MnCrF4 (P21/c) by r²SCAN+U -> hole effective mass mh* at 12° to the [101] axis 6.2 m_0, effective mass of holes in the b direction 30 m_0, hole effective mass mh* at 16° to the [10−1] axis 33 m_0
SrMg8Pd4 (I4/mmm) by r2SCAN -> elastic constant C11 122 GPa, elastic constant C12 42.6 GPa, elastic constant C13 29.4 GPa, elastic constant C33 153 GPa, elastic constant C44 14.1 GPa, elastic constant C66 17.5 GPa
La8Sn2Si (C2/m) by r2SCAN -> La 5d orbital occupancy per atom 2.3, normalized first moment of the occupied La 5d projected density of states about EF -1.39 eV, La 4f orbital occupancy per atom 0.1, normalized first moment of the occupied La 4f projected density of states about EF -1.06 eV, Sn 5s orbital occupancy per atom 1.3, normalized first moment of the occupied Sn 5s projected density of states about EF -7.20 eV
Y2Au5Ga3 (Cmc21) by r2SCAN -> Y 4d orbital occupancy per atom 2.1, normalized first moment of the occupied Y 4d projected density of states about EF -2.86 eV, Au 5d orbital occupancy per atom 9.6, normalized first moment of the occupied Au 5d projected density of states about EF -5.01 eV, Ga 4s orbital occupancy per atom 1.3, normalized first moment of the occupied Ga 4s projected density of states about EF -6.88 eV
Sc3SiSe (P21/m) by r2SCAN -> net magnetic moment μ 0.11 μB per atom
Mg5In4Sn (P4/mmm) by r2SCAN -> interband ε2 at 0.5 eV 37, interband ε2 at 0.75 eV 17, interband ε2 at 1 eV 24, interband ε2 at 1.25 eV 27, interband ε2 at 1.5 eV 13, interband ε2 at 2 eV 34
Mg4Zn3 (R-3) by r2SCAN -> worst-axis resistivity scaling figure of merit ρ0 × λ 11.5 ×10⁻¹⁶ Ω m²
C12H10Br3N3O2 (P-1) by r²SCAN+rVV10 -> density-of-states mass of conduction electrons 5.7 m_0, effective conduction band density of states (300 K) 3.4e+20 cm⁻³, energy separation between the two lowest conduction bands 0.11 eV, mh* 8.1 m_0, valence band DOS mass 7.4 m_0, 300 K effective density of valence-band states NV 5.1e+20 cm⁻³